formula, case, functional, length of the shortest nitrogen–titanium bond [Å], longest N–Ti bond length [Å], N(surface)-Si(adsorbate) bond distance [Å]
clean TiN(100), "surface N atom (bonded to 5 Ti, and to Si of the adsorbate; 0.2 Å above the adsorbate-free surface's top heavy atom) beside intact adsorbed SiH(NMe2)3, surface concentration Γ = 0.86 nm⁻²", r²SCAN+rVV10, 2.18, 2.33, 1.81